First-principles data

Ag2ZnIn2S5 (Cm), (010) surface, 6.0 Å film | DFT-r2SCAN | electron affinity (EA): 4.81 eV
Mn2InTaO6 (R3) | TM | calculated largest gap near E_F: 1.081 eV | calculated HOMO-LUMO energy gap ΔE_HL: 1.081 eV
PtNi3Al4 (I4/mmm), (100) surface, 10.3 Å film | DFT-r2SCAN | mean density of states in a window of roughly ±0.2 eV centred on E_F: 0.494 states/eV per atom
B5PAs3Sb (R3m) | DFT (LDA) | calculated energy band gap: 0.54 eV
rhombohedral ordered In0.4Al0.6N (R3m) | DFT-PBEsol | unit-cell parameter a: 3.257 Å | c-axis length: 40.45 Å
rhombohedral BaTiO3, Cd_Ti center, 1 in 7 | DFT-r2SCAN | cell spin magnetic moment: 2 Bohr magnetons | maximum site-projected spin moment: 0.137 Bohr magnetons
tetragonal Fe2CoAl4 (I4/mmm), neutral Al_i center, 28-atom cell, from the pure elements | DFT-r2SCAN | defect formation energy: -1.26 eV
tetragonal BaLaO (P4/nmm), neutral V_O center, 24-atom cell | DFT-HSE06 | mean density of states in a window of roughly ±0.4 eV centred on E_F: 0.980 states/eV per atom
BaZn2Sb2 (P4/nmm) | DFT-PBEsol (remark: without LO-TO splitting) | highest phonon wavenumber at q = 0 (without LO–TO splitting): 176 cm^-1
monoclinic CuHgCo2S4 (P2/m) | DFT-r2SCAN | mean density of states in a window of roughly ±0.4 eV centred on E_F: 0.406 states/eV per atom | mixing energy relative to HgCoS2 and CuCoS2 in the R-3m structure: 28.54 meV/atom
monoclinic CoPt2Ni3 (010) surface (Cm), 7.9 Å film | HISS (remark: doubtful: it includes the strain energy of another functional's geometry) | specific surface energy: 1.92 J m-2
rhombohedral BaNi4O8 (R-3m), Si_O center (site 1 of 2), 1 in 16 | DFT-r2SCAN | lattice volume change on a per-atom basis: 2.118 %
orthorhombic Mg5In (Cmmm), neutral V_Mg center (site 3 of 3), 36-atom cell, In-rich | SCAN (remark: doubtful: it includes the strain energy of another functional's geometry) | defect formation energy: 0.73 eV
tetragonal Mg3IrAu2 (101) surface (P4/mmm), 15.0 Å film | v2-sregTM | mean density of states in a window of roughly ±0.2 eV centred on E_F: 0.388 states/eV per atom
Mg3CrN4 (Pmn21), O substituting for N (site 2 of 3), 1 in 16 | DFT-PBEsol | cell spin magnetic moment: 1 Bohr magnetons | maximum site-projected spin moment: 0.655 Bohr magnetons
trigonal MgCd4ZnTe6 (P3m1) | MACE-MPA-0 (machine-learned potential) | isotropic shear modulus μ (Hill approximation): 12.64 GPa | aggregate Young's modulus Y (VRH): 33.85 GPa | C11: 52.54 GPa | C12: 29.46 GPa | C13: 21.47 GPa | C33: 65.37 GPa
orthorhombic Pb3SeTe2 (Immm), Cl_Te center, 10% Cl | rMGGAC (remark: doubtful: the k-mesh, or the interpolation on it, may be too coarse) | calculated largest gap near E_F: 1.044 eV
tetragonal Ni8Au (I4/mmm), Pd_Ni center (next to 2 Au and 10 Ni), 4.17% Pd | r2SCAN+rVV10 | mean density of states in a window of roughly ±0.4 eV centred on E_F: 1.153 states/eV per atom | spin polarisation near the Fermi level: -75.05 % | cell spin magnetic moment: 17.89 Bohr magnetons | maximum site-projected spin moment: 0.843 Bohr magnetons
MgCd2HgS4 (Pm) | DFT-HSE06 | calculated largest gap near E_F: 2.090 eV | calculated HOMO-LUMO energy gap ΔE_HL: 2.090 eV
orthorhombic Ag5Cu4 (010) surface (Fmm2), 5.9 Å film | SCAN+rVV10 | WF: 4.45 eV
orthorhombic MoNi2 (001) surface (Cmcm), 6.2 Å film | MS1 | calculated energy band gap: 0.00 eV
rhombohedral VMo6 (R-3m) | DFT-PBEsol | C33: 407.2 GPa | C44: 142.7 GPa | Poisson's ratio ν_H in the Hill approximation: 0.302 | v_L (polycrystal): 6.627 km s⁻¹ | shear sound speed (polycrystalline): 3.530 km s⁻¹ | elastic-constant Debye temperature T_D: 476.4 K
tetragonal RhPt2Zn3 (110) surface (P4/mmm), 10.7 Å film | r2SCAN+SOC (remark: doubtful) | mean density of states in a window of roughly ±0.2 eV centred on E_F: 0.394 states/eV per atom
monoclinic BaZrWN4 (110) surface (P2_1/m), 8.0 Å film | optB86b-vdW (remark: doubtful: the cells may differ in a second way, such as a distortion that only some of them made, so their differences needn't come from the stated change) | electron affinity (EA): 2.11 eV